First-principles data

tetragonal Y2NiPt4Ga3 (space group P-4m2) by DFT-r2SCAN -> bare Drude plasma energy 3.88 eV, lowest principal unscreened plasma frequency 3.12 eV, lowest plasmon frequency 14.48 eV, −ε1/ε2 at 633 nm 0.37, total solar absorptance of an opaque surface 39 %, T_lum (film thickness 10 nm) 29 %
monoclinic Sc2Pt2GeSi3 (space group Cm) by DFT-r2SCAN -> average volume per atom 16.3 Å3/atom
IrInSn3 (space group Pmma) by DFT-r2SCAN -> In-site Vzz 15.9 ×10²¹ V/m², EFG asymmetry (In) 0.36, absolute value of the nuclear quadrupole coupling constant of indium 296 MHz, highest In NQR frequency 48.9 MHz
orthorhombic Mg5WRh6 (space group Immm) by DFT-r2SCAN (remark: metallic, and in good metals electrons carry most of the heat) -> bulk modulus divided by modulus of rigidity 1.88, speed of sound (longitudinal) 5.35 km s⁻¹, shear-wave speed cs 2.98 km s⁻¹, mean sound velocity vm 3.32 km s⁻¹, θ_Debye 403 K, minimal lattice thermal conductivity (k_min) 1.0 W m-1 K-1
Pt5Cu2Ge (space group Pbam) by DFT-r2SCAN -> real part ε1 of the complex permittivity for 633 nm light -8.7, imaginary permittivity ε″ at 633 nm 22
rhombohedral Zn2MnWO6 (space group R3) by r2SCAN+U shifted to the HSE06 gap -> direct optical absorption onset E_onset at 1 μm⁻¹ 3.13 eV, calculated excess of the optical onset over the energy gap 0.00 eV, direct optical absorption onset E_onset at 10 μm⁻¹ 3.31 eV, α_dir(589 nm) 0.00 per μm, ideal PCE at 0.5 μm absorber thickness (direct transitions only) 3.2 %
tetragonal Ti4Zn3In (space group P4/mmm) by DFT-r2SCAN -> mean local plus induced spin moment per Ti atom 1 μB
monoclinic C3H5F5N2O2V2 (space group P21) by r2SCAN+rVV10 -> N 2p orbital occupancy per atom 3.1, normalized first moment of the occupied N 2p projected density of states about the VBM -6.58 eV, H 1s orbital occupancy per atom 0.5, normalized first moment of the occupied H 1s projected density of states about the VBM -7.67 eV, F 2p orbital occupancy per atom 5.6, normalized first moment of the occupied F 2p projected density of states about the VBM -5.35 eV
monoclinic Y6SbP3Se2 (space group C2/m) by DFT-r2SCAN -> average Bader volume of Y 15.7 Å3, average Bader volume of Sb 38.7 Å3, average Bader volume of P 31.4 Å3, average Bader volume of Se 32.8 Å3
trigonal Rb3Zn2CoF9 (space group P-3m1) by r2SCAN+U -> F 2p orbital occupancy per atom 5.8, normalized first moment of the occupied F 2p projected density of states about the VBM -3.22 eV
triclinic C15H19CuN3O2 (space group P-1) by r2SCAN+rVV10 -> energy above the hull (EAH) 210 meV/atom, cohesive energy 4.72 eV atom⁻¹, density 1.65 g/cm³
SrAgIn3 (space group Cmcm) by DFT-r2SCAN -> plasma frequency 5.00 eV, vF,rms 8.41 ×10⁵ m/s, resistivity–mean free path product (ρλ) 17.5 ×10⁻¹⁶ Ω m², minimum plasma frequency 4.49 eV, maximum plasma frequency 5.35 eV, ρλ product along the best axis 15.4 ×10⁻¹⁶ Ω m²
orthorhombic Sc6Ru5Pt (space group Immm) by DFT-r2SCAN -> Fermi-level DOS projected onto Sc 3d orbitals (per eV per Sc atom) 0.43, Fermi-level DOS projected onto Ru 4d orbitals (per eV per Ru atom) 0.37, Fermi-level DOS projected onto Pt 5d orbitals (per eV per Pt atom) 0.11
tetragonal ThZnGe2 (space group I4/mmm) by DFT-r2SCAN -> plasma frequency 2.68 eV, vF,rms 7.02 ×10⁵ m/s, resistivity–mean free path product (ρλ) 52.5 ×10⁻¹⁶ Ω m², minimum plasma frequency 1.46 eV, maximum plasma frequency 3.11 eV, ρλ product along the best axis 40.8 ×10⁻¹⁶ Ω m²
tetragonal Ti2TaGe (space group P4/mmm) by DFT-r2SCAN -> avg. Bader charge (Ti) 1.01 e, avg. Bader charge (Ta) -0.64 e, avg. Bader charge (Ge) -1.39 e
monoclinic Ca2Ag3Zn2 (space group C2/m) by DFT-r2SCAN -> absolute value of the nuclear quadrupole coupling constant of zinc 16.0 MHz, highest Zn NQR frequency 4.78 MHz